With B2GP-PLYP-D3(BJ)//ωB97X-D3(BJ), we obtain for ion-pair production in the gas phase (e + MoO₂F → MoOF⁺ + O⁻ + e) (remark: not checked against measurements) a thermodynamic threshold energy at 0 K of 13.52 eV.
With DFT (LDA), we obtain for anatase TiO2 with 4 Zr for Ti in 8 formula units (one quasi-random cell, stress-free, space group P21, the ideal anatase cell's axes a ≤ b, single domain at 0 K and fixed strain) (remark: the same calculation in r2SCAN+rVV10 missed its lab check; functionals disagree on how polar it is) an orientationally averaged static dielectric constant of 68.0, a static k-value in the a direction of 92.3, a static dielectric constant along b of 92.3 and a c-axis static dielectric constant of 19.6.
Calculations on the reaction GaCH3(g) + H* → GaH(CH3)* (insertion in a surface bond) at a surface Si atom on Si(110) with hydrogen termination (1.25 nm² surface cell) with transition-state theory on r2SCAN+rVV10 (remark: not checked against measurements) yield a log10 reaction rate (s⁻¹ per free site, from the gas, 1 Torr, 400 °C) of 0.9, a log10 reaction rate (s⁻¹ per free site, from the gas, 1 Torr, 600 °C) of 1.2, a log10 reaction rate (s⁻¹ per free site, from the gas, 1 Torr, 800 °C) of 1.5, a log10 reaction rate (s⁻¹ per free site, from the gas, 1 Torr, 1000 °C) of 1.7, a log10 of the first-order rate constant in s⁻¹ for barrier crossing from the adsorbed state at 400 °C of 8.7 and a log10 of the first-order rate constant in s⁻¹ for barrier crossing from the adsorbed state at 600 °C of 9.4.
With harmonic transition-state theory on optB88-vdW//rev-vdW-DF2, we obtain for the loss of one Cl atom from adsorbed RhCl₂ to the Rh(111) surface, leaving RhCl* and Cl*, at an oxygen precoverage of 9.9 atoms per nm² (1.01 nm² surface supercell) (remark: the same calculation in rev-vdW-DF2 missed its lab check on clean surfaces' barriers; the layer rearranges into a higher form than its reference, and a lower one may exist; the barrier may be too high, as the path starts above the reactants' lowest state; the search may have missed a lower arrangement of the layer; no saddle, and the path may rise further) a log10(k_f/s⁻¹) at 200 °C of 7.5, a log10(k_f/s⁻¹) at 300 °C of 8.5, a log10(k_f/s⁻¹) at 400 °C of 9.3 and a lg(k_rev/s⁻¹) at 300 °C, site-normalised, unit coverages of 12.5.
With DFT-r2SCAN, we obtain for an O atom (bonded to 2 Ga and 1 Zn; 3.07 Å from the defect) at an O vacancy (charge +2; the missing O was bonded to 1 Ga and 3 Zn; nearest metals Zn at 2.2 Å, Ga at 2.5 Å, Zn at 2.6 Å, Zn at 2.7 Å and Zn at 3.4 Å) in amorphous indium gallium zinc oxide with an atomic ratio of In:Ga:Zn = 1:3:6 (remark: not checked against measurements; a learned potential made the glass; without the cell's charged background, about 0.2 eV higher per unit of positive charge; with the core hole its sign may differ) an initial-state oxygen 1s core-electron binding energy minus its mean value in the film without defects of 0.07 eV and a change in the atom's initial-state O 1s binding energy on introducing the defect of 0.06 eV.
Calculations on the reaction ZnCl2(py)* + pyridine(g) → ZnCl2(py)2* (py = pyridine) at a top Zn atom (originally bonded to 3 O) on pristine wurtzite ZnO(101̄0) (surface unit cell of 1.34 nm²) with r2SCAN+rVV10 (remark: not checked against measurements; a state may be metastable) yield a reaction energy of the ligand uptake step of -1.01 eV.
With DFT-r2SCAN, we obtain for an O atom (bonded to 4 In; 3.00 Å from the defect) at an O vacancy holding one H (charge +1; as H on metal; the missing O was bonded to 4 In; nearest metals In at 2.1 Å, In at 2.2 Å, In at 2.3 Å, In at 2.6 Å and In at 3.5 Å) in amorphous In-Ga-Zn oxide (In:Ga:Zn = 10:1:1) (remark: not checked against measurements; a learned potential made the glass; without the cell's charged background, about 0.2 eV higher per unit of positive charge; with the core hole its sign may differ) an initial-state oxygen 1s core-electron binding energy minus its mean value in the film without defects of 0.14 eV and a change in the atom's initial-state O 1s binding energy on introducing the defect of 0.01 eV.
With HISS, we obtain for an O vacancy near the interface of amorphous Al2O3 on bixbyite In2O3(001) (1.9 Å into the amorphous Al2O3 from interface 2, at a site bonded to 3 Al) (remark: one site in one model; a lower structure may be missing; the same calculation in HSE06 missed its lab check) a disproportionation energy U_eff for 2 D^q → D^(q+1) + D^(q−1), q = +1 of -1.25 eV.
Calculations on a surface O atom (bonded to H and Si, and to Hf of the adsorbate; level with the adsorbate-free surface's top heavy atom) beside the adsorbed product of the step O-HfCl3* + NH3 → O-HfCl2(NH2)* + HCl (earlier: HfCl4 binds at O-H and loses Cl as HCl) on (101)-oriented α-cristobalite SiO₂ with a single-silanol surface concentration of 4.9 × 10¹⁴ cm⁻² (at a coverage of 0.61/nm²) with PBEsol ΔSCF on r2SCAN+rVV10 geometries (remark: its lab check passed, but had no case like this; the product may have lower forms) yield an O 1s binding energy (referenced to the vacuum level of the adsorbate-free surface, calibrated to one measured line) of 539.45 eV and a XPS chemical shift of O 1s from the substrate component of 1.51 eV.
With r2SCAN+rVV10, we obtain for monoclinic (P21/c) HfO2 with La on 6.25% of the cation sites and Nb on 6.25% of the cation sites (stress-free, one quasi-random Hf28La2Nb2O64 cell) (remark: not checked against measurements) a pseudocubic short-axis length of 5.124 angstrom, a b_pc (a_pc ≤ b_pc ≤ c_pc) of 5.219 angstrom and a longest pseudocubic lattice constant of 5.278 angstrom.
With DFT-HSE06, we obtain for Sn on Bi's site in Aurivillius-phase SrBi2Ta2O9 in Cmc21 a Sn–O nearest-neighbour bond length for charge +1 of 1.98 angstrom, a distance of the Sn atom from the lattice site, charge +1 of 0.45 angstrom, a Sn–O nearest-neighbour bond length for charge -1 of 2.18 angstrom and a distance of the Sn atom from the lattice site, charge -1 of 0.08 angstrom.
Calculations on a V(Ge)-N(Ge) pair in α-Ge (overall spin moment 1 μB when the defect charge is -2, 0 μB when it is -3) with HISS yield a generalised configuration coordinate offset ΔQ between the -2 and -3 charge states of 2.84 amu^½ Å and a maximum ionic displacement between the -2 and -3 charge states of 0.14 angstrom.
Calculations on Mo(CO)6 adsorbed on a full inhibitor layer of ethanethiol (bound by EtSH → C2H5S* + ½ H2; 5.9 per nm²) on bare Mo(110) surface (1.54 nm² surface unit cell) with transition-state theory on optB88-vdW//r2SCAN+rVV10 (remark: not checked against measurements; with estimated vibrations) yield a log10 of the molecular desorption rate constant in s⁻¹ at 150 °C of 11.0, a log10 of the molecular desorption rate constant in s⁻¹ at 250 °C of 12.0 and a log10 of the molecular desorption rate constant in s⁻¹ at 350 °C of 12.7.
With PBE0-D3(BJ)//ωB97X-D3(BJ), we obtain for the gas-phase ion-pair formation e⁻ + GeBr2I2 → GeBrI2⁺ + Br⁻ + e⁻ (remark: not checked against measurements) a thermodynamic threshold energy at 0 K of 7.45 eV.
With B2GP-PLYP-D3(BJ)//ωB97X-D3(BJ), we obtain for the DEA reaction of an isolated Ir(OAc) molecule yielding Ir⁻ and neutral OAc (remark: not checked against measurements; a ground state's spin is unsure) a thermodynamic threshold energy at 0 K of 1.56 eV.
Calculations on the reaction RuCp2 → C10H9Ru* + H* (by C-H scission, with the H going to the surface's N; RuCp2 = bis(cyclopentadienyl)ruthenium) at a full inhibitor layer of acetylacetone (enol) (bound by Hacac → C5H7O2* + ½ H2; 3.4 per nm²), less one molecule per cell, on bare TiN(100) slab (1.78 nm² surface unit cell) with optB88-vdW//r2SCAN+rVV10 (remark: not checked against measurements) yield an apparent barrier (transition state vs. separated reactants) of 1.82 eV, a surface reaction barrier starting from the adsorbed state of 2.50 eV, a change in transition-state energy on inhibition, inhibited minus uninhibited, most favourable site on each surface of 1.51 eV and an energy change of reaction from isolated reactants to adsorbed products of 1.38 eV.
Calculations on the gas-phase dissociative ionization e⁻ + Ti(CH2SiMe3)Cl3 → Ti(CH2SiMe3)Cl2⁺ (rearranged) + Cl + 2 e⁻ with B2GP-PLYP-D3(BJ)//ωB97X-D3(BJ) (remark: not checked against measurements) yield a thermodynamic threshold energy at 0 K of 10.91 eV.
Calculations on the gas-phase dissociative electron attachment e⁻ + SiMe3(NHMe) → SiMe2(NHMe) + CH3⁻ with B2GP-PLYP-D3(BJ)//ωB97X-D3(BJ) (remark: not checked against measurements) yield a thermodynamic threshold energy at 0 K of 3.84 eV.
With HSE06 ΔSCF on r2SCAN+rVV10 geometries, we obtain for an N atom (bonded to 2 H and C, and to Al of the surface) of intact adsorbed aniline on amorphous Al₂O₃ surface at a coverage of 7.2 OH per nm² (at a coverage of 0.90/nm²) (remark: not checked against measurements; one small patch, and a learned potential made the glass; the surface is metastable, as it has a lower form) a N 1s core-level shift (CLS) referenced to N bonded to 2 H and C in a free aniline molecule of 0.94 eV.
With DFT-r2SCAN, we obtain for H interstitial in amorphous In-Ga-Zn-O (In:Ga:Zn = 2:1:2) (simulation cell of 161 atoms, sample ID 1) (remark: a learned potential made the glass; the activation energy is too high, to judge by measurements) a migration energy for long-range transport measured from the global-minimum site, charge state +1 of 1.25 eV.
With harmonic transition-state theory on RPBE//rev-vdW-DF2, we obtain for the reaction C2* → 2 C* on Ru/Si-terminated CsCl-type RuSi(110) (remark: the surface itself rearranges; only an estimate, as no saddle converged) a log10(k_f/s⁻¹) at 200 °C of -3.5, a log10(k_f/s⁻¹) at 300 °C of -0.6, a log10(k_f/s⁻¹) at 400 °C of 1.4 and a lg(k_rev/s⁻¹) at 300 °C, site-normalised, unit coverages of 4.4.
With r2SCAN+rVV10, we obtain for the reaction O-H* + HfCl4 → O-HfCl3* + HCl (first ligand exchange) on Si0.5Ge0.5(100), with OH on each dimer's Si and H on its Ge, on alternate sides of the row (surface cell area 1.22 nm²) (remark: not checked against measurements; one random arrangement of the alloy) an E_ads of the unreacted molecule (negative = bound) of -1.19 eV, an E_rxn (separated products vs. separated reactants) of -0.38 eV, a reaction energy from separated reactants to adsorbed products, before desorption of -0.83 eV and a desorption energy E_des (gaseous product) of 0.46 eV.
With DFT-PBEsol, we obtain for off-center Hf on Co's site in CoSi₂ in Fm3̄m, #225 (remark: not checked against measurements) a relative formation energy of Hf (most stable site = 0) under extreme Co-rich conditions, at which a native defect forms at no energy cost of 1.85 eV, a relative formation energy of Hf (most stable site = 0) under extreme Si-rich conditions, at which a native defect forms at no energy cost of 1.00 eV and an E_f − E_f,min for Hf sites at mid-range chemical potentials of 1.42 eV.
Calculations on the reaction Si-N + H2O → Si-OH + H-N of one molecule with one Si-N bond in amorphous Hf₂Si₂O₅N₂ network (at one 1.69 Å bond picked as typical, with the attacked Si bonded to 3 O and 1 N, and the leaving N to 2 Si and 1 Hf at angles of 121° and 139° to the bond) with PBE0-D3(BJ) on r2SCAN+rVV10 geometries (remark: barely checked against measurements; a learned potential made the glass; probably about 0.2 eV too low, to judge by coupled cluster on molecules; the search is unsure in glasses with a metal; the attacked bond doesn't fully break) yield a ΔE‡ (relative to the separated gas molecule and glass) of 2.11 eV.
Calculations on the reaction CN* → C* + N* on Si-terminated hexagonal MoSi2(10-11) with r2SCAN+rVV10//rev-vdW-DF2 (remark: the same calculation in rev-vdW-DF2 missed its lab check; the surface itself rearranges; a much lower path may exist) yield an energy barrier for the surface reaction from the adsorbed initial state of 2.07 eV.
With ωB97M-V/SMD//B3LYP-D4, we obtain for the aqueous cleavage of the Si-O bond of Si(OSiH3)2(SiH3)-OSiH3 (a cluster model of silicon's native oxide) by F⁻ (3 further explicit waters, etchant at 1 mol/L, associative path) (remark: this method missed its lab check) a ΔE_elec of the reactant complex vs. separated reactants of -27.9 kJ/mol, an electronic energy ΔE of the first TS (formation of the silicon-fluorine bond) with the isolated reactants as zero of -42.9 kJ/mol, an E_elec rel. to isolated reactants (INT, adduct) of -56.2 kJ/mol, an electronic energy of the second transition state (Si–O bond breaking) with respect to the isolated reactants of -15.8 kJ/mol and a ΔE_elec of the product complex vs. separated reactants of -47.5 kJ/mol.
Calculations on the second transition state in the aqueous oxidation of the Si-Ge bond of Si(GeH3)2F-GeH3 (a cluster model of SiGe) by peracetic acid (3 further explicit waters, etchant at 1 mol/L, multistep oxidation; at this point: Ge-O forms, Si-Ge breaks, O-O breaks and 2 H transfers) with ωB97M-V/SMD//B3LYP-D4 yield a Si-Ge Wiberg bond order (bond to the leaving group) of 0.71, an IAO atomic charge at the Si centre of 0.83 e and a partial charge on the leaving germanium from intrinsic atomic orbital analysis of 0.23 e.
With r2SCAN-D4//ωB97X-D3(BJ), we obtain for the gas-phase dissociation CuCp(OH) → Cu(OH) + Cp (remark: not checked against measurements; the double hybrid and the other functionals disagree) an energy required to break the bond at T = 0 K of 2.49 eV.
Calculations on the reaction Pt(MeCp)(CH3)3* → Pt(CH3)3* + (MeCp)* on Pt(111) with optB88-vdW//rev-vdW-DF2 (remark: this method puts whole depositions too far uphill) yield a reaction energy relative to isolated adsorbed species, without coadsorbate interactions of -2.19 eV.
With B2GP-PLYP-D3(BJ)//ωB97X-D3(BJ), we obtain for the gas-phase dissociative ionization e⁻ + HfCl2(OEt) → HfCl2⁺ + OEt + 2 e⁻ (remark: not checked against measurements; a structure keeps a stray imaginary mode) a thermodynamic threshold energy at 0 K of 12.84 eV.
With r2SCAN+rVV10, we obtain for monoclinic (P21/c) ZrO2 with La on 12.5% of the cation sites, Ge on 6.25% of the cation sites and compensating vacancies on 3.12% of the O sites (stress-free, one quasi-random Zr26La4Ge2O62 cell) a Bader charge of La (average) of 2.15 e, a Bader charge of Zr (average) of 2.67 e, a Bader charge of Ge (average) of 2.50 e and a Bader charge of O (average) of -1.34 e.
With LC-ωPBE-D3(BJ)/SMD//B3LYP-D4, we obtain for Si–H bond oxidation in SiF₃-H by aqueous peracetic acid (PAA) (extra explicit H2O: 3, etchant: 1 mol/L, reaction type: multistep oxidation) (remark: this method missed its lab check) a Gibbs free energy of the reactant complex relative to the separated reactants at 25 °C of 32.0 kJ/mol, an activation free energy ΔG‡ from the isolated reactants to TS1 at 25 °C (H transfer with formation of the Si-O bond) of 30.3 kJ/mol, a G(adduct intermediate) − G(separated reactants) at 25 °C of 18.9 kJ/mol, a ΔG(25 °C) for separated reactants → TS2 (Si–H and O–O cleavage with H–O formation and H transfer) of 91.8 kJ/mol and a ΔG(separated reactants → product complex) at 25 °C of -440.8 kJ/mol.